compound; symmetry; method; result
Al1 Ga3 Hf3; Cmcm; r²SCAN; "mean Bader basin volume (Hf) 16.2 Å³; mean Bader basin volume (Ga) 21.7 Å³; mean Bader basin volume (Al) 11.9 Å³"
La4 Pd1 Zn1; F-43m; r²SCAN; "mean Bader basin volume (La) 29.8 Å³; mean Bader basin volume (Pd) 30.2 Å³; mean Bader basin volume (Zn) 29.1 Å³"
Al2 Nb1 V1; I4/mmm; r²SCAN; "mean Bader basin volume (Nb) 19.1 Å³; mean Bader basin volume (V) 13.0 Å³; mean Bader basin volume (Al) 15.0 Å³"
calcium ruthenium trioxide (CaRuO3); R-3; r²SCAN; "mean Bader basin volume (Ca) 11.8 Å³; mean Bader basin volume (Ru) 11.1 Å³; mean Bader basin volume (O) 13.2 Å³"
La8 Mg3; C2/m; r²SCAN; "mean Bader basin volume (La) 35.9 Å³; mean Bader basin volume (Mg) 31.0 Å³"
Ca1 Cl3 F12; R3c; r²SCAN; "mean Bader basin volume (Ca) 12.0 Å³; mean Bader basin volume (Cl) 15.0 Å³; mean Bader basin volume (F) 16.1 Å³"
Ag1 Pd1 Y2; P4/mmm; r²SCAN; "mean Bader basin volume (Y) 16.3 Å³; mean Bader basin volume (Pd) 28.6 Å³; mean Bader basin volume (Ag) 29.2 Å³"
Ba2TaVO6; I4/mmm; r2SCAN+U; "mean Bader basin volume (Ba) 20.8 Å³; mean Bader basin volume (Ta) 8.9 Å³; mean Bader basin volume (V) 8.0 Å³; mean Bader basin volume (O) 12.4 Å³"
CaScIO6; P-31c; r²SCAN; "mean Bader basin volume (Ca) 12.5 Å³; mean Bader basin volume (Sc) 8.5 Å³; mean Bader basin volume (I) 8.3 Å³; mean Bader basin volume (O) 15.1 Å³"
gallium phosphate (GaPO4); C222_1; r²SCAN; "mean Bader basin volume (Ga) 8.7 Å³; mean Bader basin volume (P) 2.7 Å³; mean Bader basin volume (O) 17.8 Å³"
K2 Te2 Tl1; Ibam; r2SCAN+rVV10; "mean Bader basin volume (K) 24.2 Å³; mean Bader basin volume (Tl) 29.0 Å³; mean Bader basin volume (Te) 60.9 Å³"
As2 In1 O7 Tl1; P-1; r²SCAN; "mean Bader basin volume (Tl) 30.5 Å³; mean Bader basin volume (In) 11.6 Å³; mean Bader basin volume (As) 7.9 Å³; mean Bader basin volume (O) 16.0 Å³"
Ir5 La2 Zn5; Pmmm; r²SCAN; "mean Bader basin volume (La) 20.4 Å³; mean Bader basin volume (Ir) 21.0 Å³; mean Bader basin volume (Zn) 12.4 Å³"
Cl6 Mn1 Tl4; P4/mnc; r2SCAN+U+rVV10; "mean Bader basin volume (Tl) 29.1 Å³; mean Bader basin volume (Mn) 11.3 Å³; mean Bader basin volume (Cl) 29.5 Å³"
Ag3 Ga2 Sr2; Cmcm; r²SCAN; "mean Bader basin volume (Sr) 20.1 Å³; mean Bader basin volume (Ag) 28.2 Å³; mean Bader basin volume (Ga) 22.1 Å³"
CsNiPO4·6H2O; F-43m; r2SCAN+U; "mean Bader basin volume (Cs) 40.4 Å³; mean Bader basin volume (Ni) 8.8 Å³; mean Bader basin volume (H) 1.5 Å³; mean Bader basin volume (P) 2.8 Å³; mean Bader basin volume (O) 17.1 Å³"
Ca1 H8 Mg2 Os1; P-3m1; r²SCAN; "mean Bader basin volume (Ca) 14.0 Å³; mean Bader basin volume (Mg) 5.6 Å³; mean Bader basin volume (Os) 19.5 Å³; mean Bader basin volume (H) 8.9 Å³"
Au3 Sr3 Zn8; Immm; r²SCAN; "mean Bader basin volume (Sr) 18.7 Å³; mean Bader basin volume (Au) 25.8 Å³; mean Bader basin volume (Zn) 19.1 Å³"
La2 Ni2 Rh1; Immm; r²SCAN; "mean Bader basin volume (La) 21.5 Å³; mean Bader basin volume (Ni) 16.3 Å³; mean Bader basin volume (Rh) 22.2 Å³"
Cr2 Eu1 K1 O8; C2/m; r²SCAN; "mean Bader basin volume (K) 20.9 Å³; mean Bader basin volume (Eu) 15.7 Å³; mean Bader basin volume (Cr) 7.3 Å³; mean Bader basin volume (O) 18.6 Å³"
F8 Fr3 Po1; I-42m; r²SCAN; "mean Bader basin volume (Fr) 41.2 Å³; mean Bader basin volume (Po) 11.9 Å³; mean Bader basin volume (F) 15.5 Å³"
Br6 Fr2 Ru1; Fm-3m; r2SCAN+rVV10; "mean Bader basin volume (Fr) 39.6 Å³; mean Bader basin volume (Ru) 14.1 Å³; mean Bader basin volume (Br) 35.3 Å³"
SrCa5; P4/mmm; r²SCAN; "mean Bader basin volume (Sr) 34.7 Å³; mean Bader basin volume (Ca) 47.1 Å³"
S1 Se2 Ta2; P2_1/m; r²SCAN; "mean Bader basin volume (Ta) 14.0 Å³; mean Bader basin volume (Se) 24.2 Å³; mean Bader basin volume (S) 21.1 Å³"
La3 Tl5; Cmcm; r²SCAN; "mean Bader basin volume (La) 25.6 Å³; mean Bader basin volume (Tl) 32.9 Å³"
Er5 Sb3; Pnma; r2SCAN+rVV10; "mean Bader basin volume (Er) 19.5 Å³; mean Bader basin volume (Sb) 38.3 Å³"
Ba1 Cr2 Ni1 O8; R-3; r2SCAN+U; "mean Bader basin volume (Ba) 23.7 Å³; mean Bader basin volume (Ni) 8.6 Å³; mean Bader basin volume (Cr) 7.0 Å³; mean Bader basin volume (O) 14.0 Å³"
C20H14OS; P2_1/m; r2SCAN+rVV10; "mean Bader basin volume (C) 10.4 Å³; mean Bader basin volume (H) 6.7 Å³; mean Bader basin volume (O) 19.4 Å³; mean Bader basin volume (S) 22.4 Å³"
ScZrNS; R3m; r²SCAN; "mean Bader basin volume (Sc) 10.5 Å³; mean Bader basin volume (Zr) 12.7 Å³; mean Bader basin volume (N) 14.0 Å³; mean Bader basin volume (S) 21.7 Å³"
Sc3MgFe8; R3m; r²SCAN; "mean Bader basin volume (Sc) 11.2 Å³; mean Bader basin volume (Mg) 6.0 Å³; mean Bader basin volume (Fe) 17.0 Å³"
Ru2 Ta1 Yb1; P4/mmm; r²SCAN; "mean Bader basin volume (Yb) 14.3 Å³; mean Bader basin volume (Ta) 13.3 Å³; mean Bader basin volume (Ru) 20.6 Å³"
Au2 Cr1 Pd3; Cmmm; r²SCAN; "mean Bader basin volume (Cr) 10.9 Å³; mean Bader basin volume (Pd) 16.0 Å³; mean Bader basin volume (Au) 17.6 Å³"